Simulation summary

DFT-r2SCAN predicts that Cr4ScLuSi4 (P4/mmm) has a calculated density of 5.62 g/cm3, a ΔE vs. competing phases of 4 meV per atom, a cohesive energy of the solid of 4.59 eV/atom and a density of states at the Fermi level of 0.43 per eV per atom.
r2SCAN+U predicts that ScMnMgO4 (P31m) (remark: the magnetic order is undecided) has a maximum local magnetic moment of 3.24 Bohr magnetons and a volume magnetization μ0M of 0.20 T.
r2SCAN+rVV10 gives AgRu2P3 (P42/mmc) a calculated density of 7.37 g/cm3, a ΔE vs. competing phases of 364 meV per atom, a cohesive energy of the solid of 4.73 eV/atom and a density of states at the Fermi level of 0.32 per eV per atom.
DFT-r2SCAN predicts that MnAu (P4/mmm) has a calculated density of 12.72 g/cm3, a ΔE vs. competing phases of -12 meV per atom, a cohesive energy of the solid of 3.67 eV/atom and a density of states at the Fermi level of 0.34 per eV per atom.
r2SCAN+rVV10 gives MoNSeO7 (P-1) a calculated smallest direct gap of 2.26 eV.
DFT-r2SCAN gives ZrSc3N (Cm) a calculated density of 4.18 g/cm3, a ΔE vs. competing phases of 23 meV per atom, a cohesive energy of the solid of 5.37 eV/atom and a density of states at the Fermi level of 0.59 per eV per atom.
DFT-r2SCAN predicts that LiScVO4 (Cmcm) has a maximum local magnetic moment of 0.69 Bohr magnetons, a volume magnetization μ0M of 0.00 T and a min(E_non-FM) − EFM of -3 meV per magnetic atom.
r2SCAN+rVV10 gives Ru2SiO7 (P2) a volume per atom of 11.7 Å³ per atom.
DFT-r2SCAN predicts that Ni3Zr (Pmmn) has a calculated band-gap energy of 0.00 eV.
r2SCAN+U predicts that W6Fe3Mn12NiNaO36 (P1) has a volume per atom of 11.4 Å³ per atom.
DFT-r2SCAN predicts that InPd4Mn3 (012) (Pmma) has a work function Φ of 4.51 eV.
r2SCAN+rVV10 gives In5As4P (C2) a calculated smallest direct gap of 0.31 eV.
r2SCAN+rVV10 gives MoBi2O5 (Pc) an enthalpy of formation of -1.66 eV/atom.
r2SCAN+rVV10 gives MoTaRhO7 (P21) an enthalpy of formation of -2.13 eV/atom.
DFT-r2SCAN predicts that ReRuIr2 (Cmcm) has a volume per atom of 14.1 Å³ per atom.
vdW-DF-cx predicts that Tl4Sb4TeS7 (P1) has a calculated density of 6.23 g/cm3.